mullite-type Al4Bi2O9; B3LYP; calculated widest gap in the density of states around E_F 4.627 eV; calculated HOMO-LUMO gap 4.627 eV